Calculated properties

Formula, Symmetry, System, Theory, Total magnetic moment per cell [Bohr magnetons], Maximum site-projected spin moment [Bohr magnetons]
Na₄AgI₅, "R3̄m, No. 166", "neutral iodine vacancy (site 2 of 3), supercell of 30 atoms", r2SCAN+rVV10, 1, 0.033